hexagonal gallium nitride, iridium in an interstitial position (Ir<sub>i</sub>), spin-polarized, total moment 1 μB at charge state +2 and 0 μB at charge state +1; r²SCAN (remark: one charge is never the lowest (negative U); such barriers missed their lab check, and real ones can be far lower); classical activation energy for electron capture at charge +2, from the CC diagram: 0.67 eV; Marcus barrier for conduction-band electron capture by the +2 charge state: 0.84 eV; classical barrier to hole trapping by the defect in charge state +1, from configuration-coordinate curves: 0.00 eV; Marcus-theory energy barrier to hole capture, initial charge +1: 0.00 eV
alpha-Al2O3 (space group R-3c), interstitial Rh, net spin 0 μB at charge -1 and 1 μB at charge -2; r²SCAN (remark: the same atoms are lower as another defect; from an extrapolated curve; such barriers missed their lab check, and real ones can be far lower); classical activation energy for electron capture at charge -1, from the CC diagram: 0.23 eV; Marcus barrier for conduction-band electron capture by the -1 charge state: 0.23 eV
monoclinic hafnium oxide, carbon-hydrogen pair (C<sub>O</sub>–H<sub>i</sub>), on O bonded to 4 Hf at 2.20 Å on average, magnetization 1 μB per cell at charge -2 and 0 μB per cell at charge -3; r²SCAN (remark: one charge is never the lowest (negative U); the pair isn't bound at some charges; such barriers missed their lab check, and real ones can be far lower); classical activation energy for electron capture at charge -2, from the CC diagram: 0.41 eV; Marcus barrier for conduction-band electron capture by the -2 charge state: 0.42 eV
β-silicon nitride, selenium replacing nitrogen (Se<sub>N</sub>), on N bonded to 3 Si at 1.73 Å on average, magnetization 1 μB per cell at charge 0 and 0 μB per cell at charge -1; r²SCAN (remark: one charge is never the lowest (negative U); such barriers missed their lab check, and real ones can be far lower); classical activation energy for electron capture at charge 0, from the CC diagram: 0.09 eV; Marcus barrier for conduction-band electron capture by the 0 charge state: 0.10 eV; Marcus-theory energy barrier to hole capture, initial charge -1: 0.61 eV
monoclinic ZrO2 (space group P21/c), S on O's site, on the O site with 3 Zr neighbours at a mean 2.09 Å, net spin 0 μB at charge +4 and 1 μB at charge +3; DD-r²SCAN (remark: it has rearranged away from the named sites; one charge is never the lowest (negative U); a lower electronic state was found; one vibration describes it poorly; the carrier moves to other atoms on the way, and a lower barrier may exist; such barriers missed their lab check, and real ones can be far lower); classical activation energy for electron capture at charge +4, from the CC diagram: 1.70 eV; Marcus barrier for conduction-band electron capture by the +4 charge state: 0.13 eV
alpha-quartz silica (space group No. 154), sodium in an interstitial position (Na<sub>i</sub>), spin-polarized, total moment 0 μB at charge state +1 and 1 μB at charge state 0; HSE06 (remark: one charge is never the lowest (negative U); one vibration describes it poorly; from an extrapolated curve; such barriers missed their lab check, and real ones can be far lower); classical activation energy for electron capture at charge +1, from the CC diagram: 0.60 eV; Marcus barrier for conduction-band electron capture by the +1 charge state: 0.55 eV; Marcus-theory energy barrier to hole capture, initial charge 0: 1.62 eV
IGZO (space group No. 10), tungsten replacing indium (W<sub>In</sub>), cation-ordered model, 6-fold O-coordinated In site, mean neighbour distance 2.19 Å, spin moment 0 μB at charge +3 and 1 μB at charge +2; DD-r²SCAN (remark: from an extrapolated curve; such barriers missed their lab check, and real ones can be far lower); classical activation energy for electron capture at charge +3, from the CC diagram: 0.04 eV
diamond-cubic germanium (space group No. 227), substitutional cobalt (Co<sub>Ge</sub>), spin-polarized, total moment 0 μB at charge state +1 and 1 μB at charge state 0; r²SCAN (remark: may be a broken-symmetry spin state; one charge would lose its carrier to a band; this level is far from its measurements; such barriers missed their lab check, and real ones can be far lower); classical barrier to hole trapping by the defect in charge state 0, from configuration-coordinate curves: 0.93 eV; Marcus-theory energy barrier to hole capture, initial charge 0: 1.02 eV
hafnium silicate (space group No. 141), vacant silicon site (Va<sub>Si</sub>), spin-polarized, total moment 1 μB at charge state -3 and 0 μB at charge state -4, not the lowest-energy structure but a metastable one at charge state -3; HISS (remark: one charge is never the lowest (negative U); an unsure charge correction; the carrier changes its orbital on the way; such barriers missed their lab check, and real ones can be far lower); classical activation energy for electron capture at charge -3, from the CC diagram: 2.21 eV; Marcus barrier for conduction-band electron capture by the -3 charge state: 2.29 eV; Marcus-theory energy barrier to hole capture, initial charge -4: 0.43 eV
4H-silicon carbide (space group No. 186), beryllium replacing silicon (Be<sub>Si</sub>), h configuration on the Si sublattice, M(q = 0) = 2 μ_B, M(q = -1) = 1 μ_B; HSE06 (remark: the spin is unsure; the carrier changes its orbital on the way; from an extrapolated curve; such barriers missed their lab check, and real ones can be far lower); classical barrier to hole trapping by the defect in charge state -1, from configuration-coordinate curves: 0.00 eV; Marcus-theory energy barrier to hole capture, initial charge -1: 0.00 eV
diamond cubic silicon (space group No. 227), boron in an interstitial position (B<sub>i</sub>), spin-polarized, total moment 1 μB at charge state 0 and 0 μB at charge state -1; HISS (remark: one charge is never the lowest (negative U); such barriers missed their lab check, and real ones can be far lower); classical activation energy for electron capture at charge 0, from the CC diagram: 0.02 eV; Marcus barrier for conduction-band electron capture by the 0 charge state: 0.01 eV; Marcus-theory energy barrier to hole capture, initial charge -1: 0.47 eV
zinc-blende Si<sub>0.5</sub>Ge<sub>0.5</sub>, manganese replacing silicon (Mn<sub>Si</sub>), ordered-alloy cell, N↑ − N↓ equivalent to 2 μB with defect charge +1 and 3 μB with defect charge 0; r²SCAN (remark: may be a broken-symmetry spin state; one charge would lose its carrier to a band; such barriers missed their lab check, and real ones can be far lower); classical barrier to hole trapping by the defect in charge state 0, from configuration-coordinate curves: 0.05 eV; Marcus-theory energy barrier to hole capture, initial charge 0: 0.05 eV
wurtzite aluminum nitride, zirconium replacing aluminum (Zr<sub>Al</sub>), spin-polarized, total moment 1 μB at charge state 0 and 2 μB at charge state -1; r²SCAN (remark: such barriers missed their lab check, and real ones can be far lower); classical activation energy for electron capture at charge 0, from the CC diagram: 0.07 eV; Marcus barrier for conduction-band electron capture by the 0 charge state: 0.07 eV
monoclinic gallium oxide, tellurium replacing oxygen (Te<sub>O</sub>), on O bonded to 3 Ga at 1.91 Å on average, magnetization 1 μB per cell at charge +5 and 0 μB per cell at charge +4; DD-r²SCAN (remark: it has rearranged away from the named sites; one charge is never the lowest (negative U); the same atoms are lower as another defect; an unsure charge correction; the host also self-traps holes; such barriers missed their lab check, and real ones can be far lower); classical barrier to hole trapping by the defect in charge state +4, from configuration-coordinate curves: 0.03 eV; Marcus-theory energy barrier to hole capture, initial charge +4: 0.02 eV
ordered Hf<sub>0.5</sub>Zr<sub>0.5</sub>O<sub>2</sub> (space group No. 7), vacant zirconium site (Va<sub>Zr</sub>), spin-polarized, total moment 0 μB at charge state -2 and 1 μB at charge state -3, not the lowest-energy structure but a metastable one at charge state -2; HSE06 (remark: a lower electronic state was found; one charge is never the lowest (negative U); the host also self-traps holes; such barriers missed their lab check, and real ones can be far lower); classical barrier to hole trapping by the defect in charge state -3, from configuration-coordinate curves: 0.16 eV